DFT results

* Cs2NbOF5 [I4mm]: PBEsol+DMFT largest lasting moment of a d shell in the paramagnet 0.031 μB, largest instantaneous moment of a d shell 1.261 μB
* MgZnSc4O8 [R3m]: PBEsol formation energy -3.15 eV per atom
* CsVS2 [C2/c], -1% strain applied along the [010] axis: PBEsol magnetic moment 0.09 μB per atom
* Ca2GeO4 [Pbam]: vdW-DF3-opt1 electron effective mass 0.39 electron masses
* Cd2Y6Ga3Si [I4mm]: PBEsol formation energy -0.54 eV per atom
* AlNiP [P-6m2], in the unit cell of MgNiP: SevenNet-0 (machine-learned potential) lowest optical phonon at the zone centre (negative if imaginary) -120.4 cm⁻¹
* Ta2CuAs4 [P-4m2]: MACE-MPA-0 (machine-learned potential) elastic constant C44 41.40 GPa, Poisson's ratio (Hill average) 0.372, longitudinal speed of sound in a polycrystal 4.369 km/s, transverse speed of sound in a polycrystal 1.970 km/s, elastic Debye temperature 256.4 K
* CdHg5S4Te2 [P3m1]: PBEsol shear modulus (Hill average) 14.09 GPa, Young's modulus (Hill average) 38.72 GPa, elastic constant C11 71.15 GPa, elastic constant C12 44.05 GPa, elastic constant C13 37.78 GPa, elastic constant C33 80.17 GPa